Simulation summary

With DFT-LDA, we obtain for a zinc-on-cobalt substitution in Co₃NiAs₃S₅ in R3, rhombohedral (on 1 of 6 sublattice sites) (remark: doubtful: it includes the strain energy of another functional's geometry) a substitutional energy of 1.28 eV.